Relaxed structures from a DFT study of the reaction WBr5* → WBr4* + Br* on Si-terminated tetragonal WSi2(112) precovered with 5.6 I per nm²

They can include metastable forms and reference structures, such as a clean host or a free molecule. Learned potentials proposed many of the starting structures, and made any amorphous part.

A slab (I7Si60W24), relaxed in rev-vdW-DF2 with the first 48 atoms held:
91
Lattice="12.8777 0 0 -3.2607 9.6582 0 0 0 30" pbc="T T F"
Si 3.079 3.092 6
Si 9.518 3.092 6
Si -0.154 6.311 6
Si 6.285 6.311 6
Si 3.051 9.531 6
Si 9.49 9.531 6
Si 5.51 2.3 6.67
Si 11.949 2.3 6.67
Si 2.276 5.519 6.67
Si 8.715 5.519 6.67
Si -0.957 8.739 6.67
Si 5.482 8.739 6.67
W 1.479 1.485 7.321
W 7.918 1.485 7.321
W 4.685 4.705 7.321
W 11.124 4.705 7.321
W 1.451 7.924 7.321
W 7.89 7.924 7.321
Si 3.887 0.671 7.973
Si 10.326 0.671 7.973
Si 0.654 3.89 7.973
Si 7.093 3.89 7.973
Si 3.86 7.109 7.973
Si 10.299 7.109 7.973
Si 3.085 3.098 8.643
Si 9.524 3.098 8.643
Si -0.148 6.317 8.643
Si 6.29 6.317 8.643
Si 3.057 9.537 8.643
Si 9.496 9.537 8.643
W 5.493 2.283 9.294
W 11.932 2.283 9.294
W 2.26 5.503 9.294
W 8.699 5.503 9.294
W -0.973 8.722 9.294
W 5.465 8.722 9.294
Si 1.462 1.468 9.946
Si 7.901 1.468 9.946
Si 4.668 4.688 9.946
Si 11.107 4.688 9.946
Si 1.435 7.907 9.946
Si 7.874 7.907 9.946
Si 3.893 0.676 10.616
Si 10.332 0.676 10.616
Si 0.66 3.896 10.616
Si 7.099 3.896 10.616
Si 3.866 7.115 10.616
Si 10.304 7.115 10.616
W 9.478 9.539 11.243
W 3.069 3.102 11.286
W 9.527 3.093 11.285
W -0.153 6.284 11.296
W 6.299 6.306 11.293
W 3.053 9.531 11.254
Si 5.515 2.304 11.874
Si 11.909 2.313 11.875
Si 2.262 5.507 11.881
Si -1.004 8.75 11.91
Si 5.49 8.74 11.871
Si 8.708 5.504 12.008
Si 11.183 4.65 12.65
Si 1.555 1.423 12.652
Si 7.882 1.466 12.691
Si 1.422 7.896 12.732
Si 7.94 7.955 12.684
Si 4.679 4.684 12.778
W 3.928 0.683 13.138
W 3.853 7.149 13.131
W 10.315 0.71 13.178
W 7.091 3.832 13.178
W 10.358 7.133 13.182
W 0.722 3.922 13.269
Si 6.174 6.583 13.815
Si 3.135 3.022 13.893
Si 9.459 3.024 13.92
Si -0.131 6.271 13.895
Si 2.988 9.466 13.853
Si -0.352 1.589 14.103
Si 5.338 8.965 14.361
Si 5.658 2.155 14.486
Si 2.605 5.42 14.469
Si -0.584 8.591 14.512
Si 9.188 8.945 14.542
Si 9.922 5.272 14.749
I 6.923 5.175 15.756
I 0.405 2.998 16.076
I 8.353 8.797 16.934
I 5.793 1.872 16.995
I 2.784 5.674 16.964
I -0.48 8.643 17
I 10.375 5.057 17.215
